Calculated properties

compound & symmetry & method & PBEsol coefficient of linear thermal expansion (CLTE) at 300 K, averaged over the three axes [10⁻⁶/K] & linear thermal expansivity α averaged from 300 K to 1000 K using the PBEsol functional [10⁻⁶/K] & PBEsol Grüneisen parameter γ at 300 K \\
\hline
Ni2TiAl & Fm-3m & PBEsol, quasi-harmonic to first order & 11.1 & 11.9 & 1.88 \\